When BaSrCa<sub>2</sub>O<sub>2</sub>Se<sub>2</sub> in P3m1 (in the unit cell of BaSrCa<sub>2</sub>O<sub>2</sub>S<sub>2</sub>) is calculated with HSE06, the calculated min. direct gap is 3.826 eV. When K<sub>2</sub>PtSe<sub>2</sub> in Immm (+0.75% shear, axes [100] and [010]) is calculated with HSE06, the calculated min. direct gap is 2.614 eV.